Computed values

orthorhombic PtBr<sub>2</sub>I<sub>2</sub> in Cmmm, Te-for-I substitution (Te<sub>I</sub>), 1 in 10 / HLE17 / total magnetic moment per cell 0.999 Bohr magnetons / maximum site-projected spin moment 0.573 Bohr magnetons
monoclinic zinc monosulfide (ZnS) in Cm, C-for-S substitution (C<sub>S</sub>) (site 4 of 5), 1 in 20 / PBEsol+SOC (remark: doubtful: the moment doesn't fit the electron count, so bands are partly filled on this k-mesh) / total magnetic moment per cell 1.781 Bohr magnetons / maximum site-projected spin moment 0.459 Bohr magnetons / maximum absolute local orbital moment 0.004 Bohr magnetons
hexagonal InAl<sub>2</sub>P<sub>2</sub>As in P6<sub>3</sub>mc, Ge-for-As substitution (Ge<sub>As</sub>), 1 in 8 / r²SCAN+D3(BJ)-ATM (remark: doubtful: the moment doesn't fit the electron count, so bands are partly filled on this k-mesh) / total magnetic moment per cell 0.556 Bohr magnetons / maximum site-projected spin moment 0.121 Bohr magnetons
pyrite-type tin(IV) oxide, Ir-for-Sn substitution (Ir<sub>Sn</sub>), 1 in 8 / mBJ / total magnetic moment per cell 1 Bohr magnetons / maximum site-projected spin moment 0.743 Bohr magnetons
CdI2-type nickel(IV) oxide, Ir-for-Ni substitution (Ir<sub>Ni</sub>), 1 in 9 / r²SCAN+D3(BJ) / total magnetic moment per cell 1 Bohr magnetons / maximum site-projected spin moment 0.609 Bohr magnetons
Bi2Pt2O7 in Fd-3m, Cr substituting for Pt, 1 in 8 / PBEsol+SOC (remark: doubtful: the moment doesn't fit the electron count, so bands are partly filled on this k-mesh) / total magnetic moment per cell 2.208 Bohr magnetons / maximum site-projected spin moment 2.344 Bohr magnetons / maximum absolute local orbital moment 0.027 Bohr magnetons
rhombohedral lead metastannate (PbSnO<sub>3</sub>) in R-3c, In-for-Sn substitution (In<sub>Sn</sub>), 1 in 6 / HLE16 / total magnetic moment per cell 1 Bohr magnetons / maximum site-projected spin moment 0.143 Bohr magnetons
In2Al6P5As3 in P3m1, neutral P vacancy (site 1 of 5), 48-atom cell / DFT-r2SCAN (remark: doubtful) / total magnetic moment per cell 1 Bohr magnetons
tetragonal Cd<sub>2</sub>HgS<sub>2</sub>Te in I-4m2, Bi-for-Te substitution (Bi<sub>Te</sub>), 1 in 5 / DFT-r2SCAN (remark: doubtful: the moment doesn't fit the electron count, so bands are partly filled on this k-mesh) / total magnetic moment per cell 1.25 Bohr magnetons / maximum site-projected spin moment 0.348 Bohr magnetons
RbK2Bi in Fm-3m, Sr substituting for Rb, 1 in 8 / HSEsol (remark: doubtful) / total magnetic moment per cell 1 Bohr magnetons
monoclinic Cs<sub>4</sub>AuHCl<sub>2</sub> in P2/m, S-for-Cl substitution (S<sub>Cl</sub>) (site 1 of 2), 1 in 8 / DFT-PBEsol / total magnetic moment per cell 1 Bohr magnetons / maximum site-projected spin moment 0.445 Bohr magnetons
calcium cobalt tungsten oxide (Ca2CoWO6) in #14, neutral Co vacancy defect, supercell of 40 atoms / DFT-PBEsol / total magnetic moment per cell 7 Bohr magnetons / maximum site-projected spin moment 2.717 Bohr magnetons
β-PbO2 in P42/mnm, Mg substituting for Pb, 1 in 8 / AM05 (remark: doubtful: a missing or small moment may come from starting with too little spin, or none) / total magnetic moment per cell 0.000 Bohr magnetons / maximum site-projected spin moment 0.007 Bohr magnetons
Mg3Nb6O11 in P-3m1, Rh substituting for Mg (4-fold site), 1 in 6 / SOGGA / total magnetic moment per cell 2.996 Bohr magnetons / maximum site-projected spin moment 1.765 Bohr magnetons
TiTa3O6 in R-3, neutral Ta interstitial, 40-atom cell / r²SCAN+D3(BJ) / total magnetic moment per cell 1 Bohr magnetons / maximum site-projected spin moment 0.473 Bohr magnetons
trirutile nickel tantalate, Cr-for-Ni substitution (Cr<sub>Ni</sub>), 1 in 4 / EV93 (remark: doubtful: the moment doesn't fit the electron count, so bands are partly filled on this k-mesh) / total magnetic moment per cell 8.311 Bohr magnetons / maximum site-projected spin moment 2.883 Bohr magnetons
rubidium lithium chromium bromide (Rb2LiCrBr6) in #164, K atom occupying a Rb lattice site, 1/6 substitution / r²SCAN+rVV10 / total magnetic moment per cell 9 Bohr magnetons / maximum site-projected spin moment 2.943 Bohr magnetons
tetragonal dizinc titanate, vanadium-for-Ti substitution, 1 in 4 / DFT-r2SCAN / total magnetic moment per cell 1 Bohr magnetons / maximum site-projected spin moment 0.851 Bohr magnetons
A15 Mo<sub>3</sub>Ge, Fe-for-Ge substitution (Fe<sub>Ge</sub>), 1 in 8 / DFT-PBEsol (remark: doubtful) / total magnetic moment per cell 2.622 Bohr magnetons
monoclinic Cs<sub>2</sub>PaF<sub>7</sub> in C2/c, neutral F vacancy (V<sub>F</sub>) (site 1 of 4), 40-atom cell / DFT-PBEsol / total magnetic moment per cell 1 Bohr magnetons / maximum site-projected spin moment 0.334 Bohr magnetons
monoclinic CsK<sub>3</sub>Cu<sub>2</sub>P<sub>2</sub> in Pm, neutral Cs vacancy (V<sub>Cs</sub>), 32-atom cell / DFT-r2SCAN / total magnetic moment per cell 1 Bohr magnetons / maximum site-projected spin moment 0.050 Bohr magnetons
calcite-type FeBO3 in R-3c, neutral B-on-Fe antisite, 40-atom cell / DFT-PBEsol / total magnetic moment per cell 5 Bohr magnetons / maximum site-projected spin moment 3.637 Bohr magnetons
indium monoantimonide (InSb), Gd-for-In substitution (Gd<sub>In</sub>), 6.25% Gd / DFT-PBEsol (remark: doubtful) / total magnetic moment per cell 7.225 Bohr magnetons / maximum site-projected spin moment 7.013 Bohr magnetons
trigonal HgZn<sub>2</sub>Se<sub>2</sub>Te in P3m1, Fe-for-Zn substitution (Fe<sub>Zn</sub>) (next to 4 Se), 1 in 8 / DFT-PBEsol (remark: doubtful: the moment doesn't fit the electron count, so bands are partly filled on this k-mesh) / total magnetic moment per cell 4.111 Bohr magnetons / maximum site-projected spin moment 3.233 Bohr magnetons
orthorhombic Ga<sub>4</sub>N<sub>3</sub>P in Pmn2<sub>1</sub>, neutral N vacancy (V<sub>N</sub>) (site 2 of 2), 32-atom cell / N12 (remark: doubtful) / total magnetic moment per cell 0.302 Bohr magnetons / maximum site-projected spin moment 0.031 Bohr magnetons
rhombohedral Ag<sub>2</sub>CoSn<sub>3</sub>Se<sub>8</sub> in R-3m, neutral Se vacancy (V<sub>Se</sub>) (next to 1 Ag and 3 Sn), 28-atom cell / DFT-HSE06 / total magnetic moment per cell 1.808 Bohr magnetons / maximum site-projected spin moment 1.203 Bohr magnetons
hexagonal Mo<sub>2</sub>S<sub>2</sub>SeTe in P-6m2, neutral Se vacancy (V<sub>Se</sub>), 36-atom cell / r²SCAN+rVV10 / total magnetic moment per cell 0.035 Bohr magnetons / maximum site-projected spin moment 0.010 Bohr magnetons
tetragonal Mn<sub>2</sub>Fe<sub>5</sub>Ni<sub>7</sub> in P4/mmm, Ag-for-Ni substitution (Ag<sub>Ni</sub>) (site 2 of 4), 14.3% Ag / TM (remark: doubtful) / total magnetic moment per cell 23.1 Bohr magnetons
stannite copper cadmium germanium selenide in I-42m, Bi-for-Cd substitution (Bi<sub>Cd</sub>), 1 in 5 / TASK / total magnetic moment per cell 1 Bohr magnetons / maximum site-projected spin moment 0.210 Bohr magnetons
monoclinic calcium fluorotitanate (CaTiF<sub>6</sub>) in C2/m, Lu-for-Ca substitution (Lu<sub>Ca</sub>), 1 in 4 / DD-r²SCANH / total magnetic moment per cell 1 Bohr magnetons / maximum site-projected spin moment 0.473 Bohr magnetons
tetragonal Na<sub>2</sub>HgSe<sub>2</sub> in I4/mmm, Pb-for-Na substitution (Pb<sub>Na</sub>), 1 in 10 / SCAN / total magnetic moment per cell 1 Bohr magnetons / maximum site-projected spin moment 0.176 Bohr magnetons
Ca2MnSbO6 in C2/m, neutral Ca-on-Sb antisite, 40-atom cell / r²SCAN+rVV10 (remark: not the ground state) / total magnetic moment per cell 13 Bohr magnetons / maximum site-projected spin moment 2.905 Bohr magnetons